- LaCo<sub>2</sub>AlO<sub>5</sub> (P1, triclinic): r2SCAN+U enthalpy of formation -2.5 eV/atom
- ReMn2AlC (P4/mmm): r²SCAN enthalpy of formation -0.1 eV/atom
- BaZn<sub>3</sub>O<sub>4</sub> (P2<sub>1</sub>, monoclinic): r²SCAN enthalpy of formation -1.9 eV/atom
- BaPd<sub>3</sub>Si<sub>5</sub> (Cm, monoclinic): r²SCAN enthalpy of formation -0.4 eV/atom
- Sc<sub>5</sub>Ge<sub>2</sub> (R-3m, rhombohedral): r²SCAN enthalpy of formation -0.5 eV/atom
- MnAlZrO<sub>5</sub> (P2<sub>1</sub>/c, monoclinic): r2SCAN+U enthalpy of formation -3.0 eV/atom
- Zn3VO5 (P-1): r2SCAN+U enthalpy of formation -1.9 eV/atom
- CaCSbF (Immm): r²SCAN enthalpy of formation -1.3 eV/atom
- NaRaP (P6<sub>3</sub>/mmc, hexagonal): r²SCAN enthalpy of formation -0.8 eV/atom
- Cu<sub>3</sub>NbTe<sub>4</sub> (P3m1, trigonal): r2SCAN+rVV10 enthalpy of formation -0.1 eV/atom
- SrPb<sub>3</sub>OSe<sub>3</sub> (P4/mmm, tetragonal): r2SCAN+rVV10 enthalpy of formation -1.0 eV/atom
- CaVN<sub>2</sub> (P4/nmm, tetragonal): r²SCAN enthalpy of formation -1.3 eV/atom